Simulation summary

Within r²SCAN+rVV10, La4As3Se (P2/c) is found to have a ΔEf of -2.0 eV per atom. Within r2SCAN, Ir₂CuAl₈ (Immm, #71) is found to have a ΔEf of -0.5 eV per atom. CaMg12Zn5 (Immm) was studied in r2SCAN, where its ΔEf equals 0.0 eV per atom. Within r2SCAN, WCoNi₂ (I-4m2, #119) is found to have a ΔEf of 0.0 eV per atom. Sc₂IrGa₆ (Cmmm, #65) was studied in r2SCAN, where its ΔEf equals -0.6 eV per atom. Within r2SCAN, Sr₂PtSn₃ (Cm, #8) is found to have a ΔEf of -0.7 eV per atom. Th₂OsZn (P2₁/m, #11) was studied in r2SCAN, where its ΔEf equals -0.3 eV per atom. Within r2SCAN, Hf2VMn3 (R-3m) is found to have a ΔEf of -0.2 eV per atom. Within r2SCAN, HfCu₆Zn₆ (Immm, #71) is found to have a ΔEf of -0.1 eV per atom. Ni₂As (Cmc2₁, #36) was studied in r2SCAN, where its ΔEf equals -0.2 eV per atom. Within r2SCAN, LaFeCo₃B (P6/mmm, #191) is found to have a ΔEf of -0.1 eV per atom. Within r2SCAN, Rh₁₀As₄P (R-3m, #166) is found to have a ΔEf of -0.6 eV per atom. BaPb₂P₂ (R-3m, #166) was studied in r²SCAN+rVV10, where its ΔEf equals -0.6 eV per atom. Within r2SCAN, CuCr₄Se₈ (F-43m, #216) is found to have a ΔEf of -0.7 eV per atom. Within r2SCAN, Ti₂CrIr (P4/mmm, #123) is found to have a ΔEf of -0.6 eV per atom. Within r²SCAN+rVV10, Ca₄CdTe₅ (R-3m, #166) is found to have a ΔEf of -1.6 eV per atom.